Computed values

At the DFT (r2SCAN) level, monoclinic Na6CdGe2 (#12) shows an a of 10.03 angstrom, a unit-cell parameter b of 5.190 angstrom, a c lattice constant of 9.174 angstrom, a crystal density of 2.796 g cm⁻³, a ⟨d_NN⟩ of 2.909 angstrom and a β (conventional cell) of 100.2 °.